First-principles data

[PBEsol] Ca₃Se₂Te (space group #164): static relative permittivity = 12.5
[r2SCAN] SrCaRh₂Ge₂ (space group #99): calculated energy band gap = 0.00 eV
[PBEsol] VTi₂SiC₄ (space group #156): elastic stiffness constant C33 = 314.6 GPa, elastic stiffness constant C44 = 28.48 GPa, Hill-averaged Poisson ratio = 0.368, isotropic aggregate VP = 8.226 km/s, shear sound speed (polycrystalline) = 3.757 km/s, Debye temperature from elastic constants = 554.5 K
[PBEsol] Y₂ScInO (space group #123): volume = 19.8 Å^3/atom
[r2SCAN] HfAuNiCu (space group #47): formation energy = -0.15 eV per atom
[MACE-MPA-0 (machine-learned potential)] Mg₂Cd₂STe₃ (space group #25) (remark: without LO-TO splitting): ω_max(Γ) = 295 cm-1
[LDA] In₂Al₄N₃As₃ (space group #156): electronic density of states near the Fermi level (within about 0.4 eV) = 0.075 states/eV per atom
[r2SCAN] MgHfIrAl (space group #216): formation energy = -0.73 eV per atom
[r2SCAN] Nb4B2SnTe (space group P-6m2) (remark: without LO-TO splitting): ω_max(Γ) = 619 cm-1
[r2SCAN] Hf₂ScN (space group #194), +2.4% uniaxial strain along [11-20]: calculated energy band gap = 0.00 eV
[BEEF-vdW] MgY₂SiO₆ (space group #148): volume = 10.6 Å^3/atom
[SG4] YSi₂TaO₈ (space group #119): calculated lowest direct bandgap = 3.652 eV
[HSE06] AgAl₃As₂Te₂ (space group #115), +1.6% biaxial strain in the (100) plane, other dimensions held: calculated lowest direct bandgap = 1.551 eV
[r2SCAN] BaSr2ZrAl2O9 (space group P-3m1), -1% biaxial strain in the (0001) plane: softest optical mode frequency at q = 0 (negative if unstable) = 108.7 cm-1
[HSE06] InPS₂Se₂ (space group #1): calculated energy band gap = 3.00 eV
[SG4] TiNbSiC (space group #186): volume = 13.0 Å^3/atom
[PBEsol] Hf₃Cu₂ (space group #139), at 4 GPa: volume = 16.8 Å^3/atom
[r2SCAN] ZnAl₂Se₄ (space group #111): cell length a = 5.445 Å, unit-cell parameter c = 5.640 Å, ρ = 4.322 g/cm3, average distance from each atom to its closest neighbor = 2.416 Å, minimum nearest-neighbour distance for Zn = 2.460 Å; vs experimental value: ZnAl2Se4 (chalcopyrite type, I-4): density = 4.37 g/cm³
[HSE06] Hf₂N₂S (space group #139): elastic stiffness constant C13 = 101.0 GPa, elastic stiffness constant C33 = 259.4 GPa, elastic stiffness constant C44 = 9.44 GPa, Hill-averaged Poisson ratio = 0.385
[LDA] Hf₅ZrRh₄Cu₂ (space group #139) (remark: doubtful: it includes the strain energy of another functional's geometry): ΔH_mix relative to Hf₃Rh₂Cu (P4/mmm) and Zr₃Rh₂Cu (P4/mmm) = 6.893 meV per atom
[SevenNet-l3i5 (machine-learned potential)] In₇NSb₆ (space group #160) (remark: without LO-TO splitting): ω_max(Γ) = 511 cm-1
[HSE06] HfV₅ (space group #65): calculated energy band gap = 0.00 eV
[PBEsol] R-Nb2O5 (space group C2/m), +3.6% shear strain between [010] and [001]: softest optical mode frequency at q = 0 (negative if unstable) = 118.7 cm-1, ⟨ε∞⟩ = 5.250, static refractive index n(0) averaged over directions = 2.291; vs experimental value: unstrained Nb2O5 (B, C2/c): refractive index = 2.64 (at 632.8 nm)
[PBEsol] LiSrAs (space group #194): calculated lowest direct bandgap = 1.218 eV